DFT results

cubic BN, Va_B center, charge -2, spin 1/2, about C3v symmetry, nucleus: B with 4 N at 1.52 to 1.59 Å, 1.52 Å from the atom with the most spin, mean of 3 alike by hybrid DFT (HSE06) (remark: in a test radical the isotropic part was over 25% off the all-electron value) → isotropic ¹¹B hyperfine coupling a -19.3 MHz, axial ¹¹B hyperfine coupling b (A∥ = a + 2b) 2.97 MHz
diamond cubic Si (space group Fd-3m), (Au_Si + B_Si) complex, charge +1, spin 1/2, about C3v symmetry, nucleus: B with 3 Si at 2.06 Å and 1 Au at 2.23 Å, part of the defect and with the most spin by r2SCAN on HSE06 geometries (remark: sensitive to the k-mesh; in a test radical the isotropic part was over 25% off the all-electron value) → isotropic ¹¹B hyperfine coupling a 40.5 MHz, axial ¹¹B hyperfine coupling b (A∥ = a + 2b) 16.9 MHz
4H-SiC (space group P63mc), B on Si's site next to a vacancy of C, 4H polytype, charge 0, spin 1/2, on the hexagonal site of C and the quasi-cubic site of Si, about Cs symmetry, nucleus: B with 3 C at 1.63 to 1.64 Å, part of the defect, 3.54 Å from the atom with the most spin by DD-PBE0 on HSE06 geometries → isotropic ¹¹B hyperfine coupling a -0.72 MHz, axial ¹¹B hyperfine coupling b (A∥ = a + 2b) 0.50 MHz, quadrupole coupling eQVzz/h of ¹¹B 4.02 MHz, net spin on the atom (in its Voronoi cell) 0.004 electrons
beta-Si3N4 (space group P6_3/m), (B_Si + H_i) complex, charge -1, spin 1/2, about C1 symmetry, nucleus: B with 4 N at 1.60 to 1.62 Å, part of the defect, 2.94 Å from the atom with the most spin by PBEsol on HSE06 geometries (remark: this charge is never the stable one) → isotropic ¹¹B hyperfine coupling a 0.16 MHz, axial ¹¹B hyperfine coupling b (A∥ = a + 2b) 0.83 MHz, quadrupole coupling eQVzz/h of ¹¹B -0.29 MHz, net spin on the atom (in its Voronoi cell) 0.001 electrons
α-quartz SiO2 (space group P3_221), (B_Si + Va_O) complex, charge 0, spin 1/2, about C1 symmetry, nucleus: B with 3 O at 1.36 to 1.37 Å, part of the defect, 3.6 Å from the atom with the most spin by DD-PBE0 on HSE06 geometries → isotropic ¹¹B hyperfine coupling a -0.82 MHz, axial ¹¹B hyperfine coupling b (A∥ = a + 2b) 0.86 MHz, quadrupole coupling eQVzz/h of ¹¹B 3.47 MHz, net spin on the atom (in its Voronoi cell) 0.022 electrons